Computed values

With PBE+D3(BJ), we obtain for an As dopant on a S site (site 1 of 4) in MoNbS4 (space group Cm) (1 out of 24) a DOS within ~0.4 eV of EF of 0.473 states/eV per atom.